r2SCAN predicts that the (110) surface of MgAgSn in F-43m (18.2 Å film) has a work function φ of 4.3 eV.
PBEsol predicts that the (110) surface of Co4Ni in I4/m (3.9 Å film) has a work function φ of 4.4 eV.
LDA predicts that a (112̄0)-oriented surface of rhombohedral GeSi₆C in R3m, no. 160 (7.4 Å film) has a work function φ of 5.1 eV.
PBEsol gives a (001)-oriented surface of orthorhombic ordered TiTa₀.₅Nb₀.₅O₄ in Immm, no. 71 (10.1 Å film) a work function φ of 4.2 eV.
WC gives the (11-20) surface of LaCrAs2 in R-3m (6.0 Å film) a work function φ of 3.4 eV.
HSE06 predicts that a (110)-oriented surface of MnP-type palladium monosilicide (5.8 Å film) has a work function φ of 4.8 eV.
LDA gives a (0001)-oriented surface of rhombohedral trinickel diselenide in R32, no. 155 (4.7 Å film) a work function φ of 5.3 eV.
GAM predicts that a (001)-oriented surface of tetragonal AgZn₄ in I4/mmm, no. 139 (9.6 Å film) has a work function φ of 4.0 eV.